At the optPBE-vdW level, V5Pd7(1 1 0) surface [#12] (10.3 Å slab) shows an electronic DOS in a window of about ±0.2 eV centered on the Fermi energy of 1.065 states/eV per atom. At the SG4 level, La2Pd6In(10-11) surface [#164] (11.6 Å slab) shows an electronic DOS in a window of about ±0.2 eV centered on the Fermi energy of 0.320 states/eV per atom. According to PBEsol, a (0001) film of HfSi2 (about 11 Å thick, with Zr for the outermost Hf) (remark: doubtful) has an electronic DOS in a window of about ±0.2 eV centered on the Fermi energy of 0.373 states/eV per atom. At the HSE06 level, Ta5W4Al [P4/mmm] shows an electronic DOS in a window of about ±0.2 eV centered on the Fermi energy of 0.426 states/eV per atom. According to LDA, Zr2PtSi2 [#71] has an electronic DOS in a window of about ±0.2 eV centered on the Fermi energy of 0.567 states/eV per atom. At the HSE12s level, Ca2Ir2In [P4/mbm] shows an electronic DOS in a window of about ±0.2 eV centered on the Fermi energy of 0.189 states/eV per atom. At the HISS level, Nb5AlSn2(1 0 1) surface [#140] (6.9 Å slab) shows an electronic DOS in a window of about ±0.2 eV centered on the Fermi energy of 0.532 states/eV per atom. According to HSE06, IrPd3 [I4/mmm] has an electronic DOS in a window of about ±0.2 eV centered on the Fermi energy of 0.910 states/eV per atom and an average Fermi velocity of 3.833 10⁵ m/s. At the r2SCAN level, NbAu(1 1 0) surface [#123] (12.0 Å slab) shows an electronic DOS in a window of about ±0.2 eV centered on the Fermi energy of 0.854 states/eV per atom. According to HISS, La5Ag4Al(1 1 0) surface [#123] (10.6 Å slab) has an electronic DOS in a window of about ±0.2 eV centered on the Fermi energy of 0.746 states/eV per atom. According to rMS-RPBEl, Zr4RuRh(1 1 0) surface [#123] (4.6 Å slab) has an electronic DOS in a window of about ±0.2 eV centered on the Fermi energy of 1.241 states/eV per atom. According to vdW-DF-C09, Sc4Au2AgGa [#166] has an electronic DOS in a window of about ±0.2 eV centered on the Fermi energy of 0.801 states/eV per atom. According to vdW-DF3-opt2, Ti2NbSn(0 0 1) surface [#63] (9.4 Å slab) has an electronic DOS in a window of about ±0.2 eV centered on the Fermi energy of 1.156 states/eV per atom. At the HSE06 level, delta-Pd2Al3(11-20) surface (8.4 Å slab) (remark: doubtful: the k-mesh, or the interpolation on it, may be too coarse) shows an electronic DOS in a window of about ±0.2 eV centered on the Fermi energy of 0.325 states/eV per atom. At the HSE06 level, Co3Si2(10-10) surface [#164] (9.7 Å slab) shows an electronic DOS in a window of about ±0.2 eV centered on the Fermi energy of 0.278 states/eV per atom. According to HSE06, Y2Pt2Bi(1 0 0) surface [#127] (7.9 Å slab) (remark: doubtful) has an electronic DOS in a window of about ±0.2 eV centered on the Fermi energy of 0.314 states/eV per atom. According to PBEsol, Ti3Mo [#74] has an electronic DOS in a window of about ±0.2 eV centered on the Fermi energy of 1.389 states/eV per atom. According to PBEsol, the (10-10) surface of Sc3Pt2Sn3 [P-62m] (19.3 Å film) has an electronic DOS in a window of about ±0.2 eV centered on the Fermi energy of 0.496 states/eV per atom. According to r2SCAN, TiMnFeCo(1 1 0) surface [#216] (4.0 Å slab) (remark: doubtful) has an electronic DOS in a window of about ±0.2 eV centered on the Fermi energy of 0.702 states/eV per atom, a spin polarization around the Fermi energy of -39.71 % and a maximum spin magnetic moment on a single atom of 3.740 μB. At the PBEsol level, MgIn4Ga4(0 0 1) surface [#139] (9.4 Å slab) (remark: doubtful) shows an electronic DOS in a window of about ±0.2 eV centered on the Fermi energy of 0.359 states/eV per atom. According to PBEsol, WNi3Zn2(1 1 0) surface [#123] (7.5 Å slab) has an electronic DOS in a window of about ±0.2 eV centered on the Fermi energy of 0.698 states/eV per atom. According to r2SCAN, D03 Mg3Tb (remark: doubtful) has an electronic DOS in a window of about ±0.2 eV centered on the Fermi energy of 1.975 states/eV per atom, an average Fermi velocity of 1.374 10⁵ m/s and a spin polarization around the Fermi energy of -77.57 %. According to r2SCAN+SOC, Ta2NbCN2(11-20) surface [#156] (4.4 Å slab) has an electronic DOS in a window of about ±0.2 eV centered on the Fermi energy of 0.780 states/eV per atom. At the PBEsol level, MgCu3Zn2(10-10) surface [#194] (3.6 Å slab) (remark: doubtful) shows an electronic DOS in a window of about ±0.2 eV centered on the Fermi energy of 0.316 states/eV per atom.